According to PBEsol, the point defect Ga_Zn in cubic ZnMn₃C (Pm3̄m, #221) (1 out of 7) has a substitution energy of -0.69 eV.